{"formula": "ordered Hf0.5Ti0.5GeO4", "sg": "No. 12", "case": "on the lattice of HfSnGe2O8", "xc": "MACE-MPA-0 (machine-learned potential)", "shear modulus (Hill average) [GPa]": 98.97, "Young's modulus (Hill average) [GPa]": 247.0, "Poisson's ratio (Hill average)": 0.248, "longitudinal speed of sound in a polycrystal [km/s]": 6.902, "transverse speed of sound in a polycrystal [km/s]": 3.995, "elastic Debye temperature [K]": 591.0}